Computed values

formula	system	functional	remark	EA [eV]
As2S3	sheet	PBE0@PBE	-	4.00
Mo1 S1 Te1	ultrathin sheet	revPBE	doubtful	3.28
B2 N1 P1	ultrathin sheet, uniaxial strain ε_xx = +1.6%, x ∥ shortest lattice vector	LAK	-	2.97
W3MoS7Te	sheet	HSE06@PBE	doubtful	3.33
Hf1 Se1 Te1	ultrathin sheet	MS2	doubtful	5.25
Br2 Mg1	ultrathin sheet	PW91	-	2.69
As1 N2 Sb1	ultrathin sheet, under an in-plane biaxial strain of +1.5%	revPBE	-	2.91
Cd1 Cl4 Mn1	ultrathin sheet, keeping the MgCdCl4 lattice	GGA-PBEsol	-	4.39
Sn2SSe	sheet, on the lattice of Ge2SSe	HSE06@PBE	doubtful	3.02
Sb2SSeTe	sheet, +3% biaxial strain in its plane	GGA-PBE	doubtful	4.58
Bi2 Se1 Te2	ultrathin sheet, keeping the Bi2Te2S lattice	HSE06@PBE	doubtful	4.07
InSbSeTe2	sheet, on the lattice of BiSbSeTe2	GGA-PBE	doubtful	4.88
ordered GaTe0.5Se0.5	ultrathin sheet, +2% in-plane uniaxial strain perpendicular to the shortest lattice vector	HSE06@PBE	doubtful	4.07
Ge1 Se1	ultrathin sheet, uniaxial strain ε_xx = +3%, x ∥ shortest lattice vector	GGA-PBEsol	doubtful: the k-points may have missed a band edge, or a crossing of bands	3.60
F1 Rb1	ultrathin sheet, keeping the CsF lattice	r2SCAN meta-GGA	-	0.46
ordered ZrNCl0.75Br0.25	ultrathin sheet	GGA-PBEsol	doubtful	4.72
S1 Se1 Sn1	ultrathin sheet, +2.25% in-plane uniaxial strain perpendicular to the shortest lattice vector	MS2	-	5.33
SnO	sheet	r²SCAN+D3(BJ)	-	2.39
Br1 P1 Zn2	ultrathin sheet, uniaxial strain ε_xx = +1.5%, x ∥ shortest lattice vector	revPBE+SOC	doubtful	3.76
InGaSe2	sheet, -0.75% biaxial strain in its plane	GGA-PBEsol	doubtful	4.08
Sb2 Se1 Te2	ultrathin sheet, under an in-plane biaxial strain of +3%	PBE+D3	doubtful	5.14
HfZrSe4	sheet	DFT-LDA	-	5.38
In1 S1	ultrathin sheet, under an in-plane biaxial strain of +3%	GGA-PBEsol	-	4.82
ordered ZrS1.5Se0.5	ultrathin sheet	HSE06 hybrid DFT	-	5.09
As1 Bi1 Se2 Te1	ultrathin sheet	revTPSS	-	4.82
Se3 Zr1	ultrathin sheet	GGA-PBEsol	-	5.00
Ge1 Te1	ultrathin sheet, under an in-plane biaxial strain of -1%	GGA-PBEsol	-	3.49
Hf3 Se5 Te1	ultrathin sheet, under an in-plane biaxial strain of +2.4%	PW91	-	4.92
In1 Sb1 Te3	ultrathin sheet, uniaxial strain ε_xx = -1%, x ∥ shortest lattice vector	GGA-PBE	doubtful: the cells may differ in a second way, such as a distortion that only some of them made, so their differences needn't come from the stated change	4.58
Ge1 Sb2 Se2 Te2	ultrathin sheet	DFT-LDA	doubtful	5.01
S4 Sn1 Zr1	ultrathin sheet, under an in-plane biaxial strain of +0.5%	GGA-PBE	-	6.31
HSnPO3	sheet, +0.75% uniaxial strain in its plane, at right angles to a shortest lattice vector	r2SCAN meta-GGA	-	1.79